According to PET-OMAD-S (machine-learned potential), In2Ni3Se2 [R-3m] (biaxial ε∥ = -0.75%, (11-20) plane) has a volume of 16 Å³/atom.